Calculated properties

## Fe2Ni9Cu (space group P4/mmm), neutral H interstitial, 48-atom cell
DFT-PBEsol results
DOS near E_F (about ±0.4 eV): 0.904 states/eV per atom
spin polarization P close to the Fermi level: -51.41 %
total spin moment m_s of the cell: 42.61 μB
maximum local spin moment: 2.818 μB

## ZrRuP (space group P31m), Sb substituting for P (next to 3 Ru and 6 Zr), 1 in 9
DFT-r2SCAN results
remark: doubtful: the average over energy may be far from the value at the Fermi level itself, and can even change the other way
DOS near E_F (about ±0.4 eV): 0.468 states/eV per atom

## La3SeS2 (space group P-3m1), neutral La-site vacancy (next to 6 S), cell size N_atoms = 24
DFT-PBEsol results
DOS near E_F (about ±0.4 eV): 0.496 states/eV per atom

## Pt2S3 (space group C2/m), substitutional Se impurity at the S site (site 3 of 3), sublattice concentration 1/18
HSE06+D3(BJ) results
DOS near E_F (about ±0.4 eV): 0.170 states/eV per atom

## PdSnF6 (space group P-31c), substitutional Cr impurity at the Pd site, sublattice concentration 1/6
optB88-vdW results
DOS near E_F (about ±0.4 eV): 0.540 states/eV per atom
spin polarization P close to the Fermi level: 0.04 %
maximum local spin moment: 2.749 μB

## Sc6BSe5 (space group C2/m)
HLE17 results
DOS near E_F (about ±0.4 eV): 0.530 states/eV per atom

## Sc3GeN2 (space group P63/mmc), neutral Sc vacancy (6-fold site), 36-atom cell
DFT (LDA) results
DOS near E_F (about ±0.4 eV): 0.191 states/eV per atom

## Sc4Ni5Zn (space group P4/mmm), neutral Zn-site vacancy, cell size N_atoms = 40
DFT-PBEsol results
DOS near E_F (about ±0.4 eV): 0.640 states/eV per atom

## SrAcFeO4 (space group I4mm), neutral Fe-site vacancy, cell size N_atoms = 35
DFT-r2SCAN results
DOS near E_F (about ±0.4 eV): 0.097 states/eV per atom
spin polarization P close to the Fermi level: 82.68 %
total spin moment m_s of the cell: 17 μB
maximum local spin moment: 3.365 μB

## RhPd3Te6 (space group R3), Se substituting for Te (site 2 of 2), 1 in 18
MS-PBEl results
DOS near E_F (about ±0.4 eV): 0.528 states/eV per atom

## ScZr2Fe (space group Pnma)
DFT-PBEsol results
DOS near E_F (about ±0.4 eV): 1.097 states/eV per atom
G_VRH: 26.88 GPa
Young's modulus (Voigt–Reuss–Hill average): 74.09 GPa
Poisson's ratio (Hill): 0.378

## Ir2Pt (space group P-3m1), substitutional Ni impurity at the Pt site, sublattice concentration 1/9
vdW-DF2 results
DOS near E_F (about ±0.4 eV): 1.198 states/eV per atom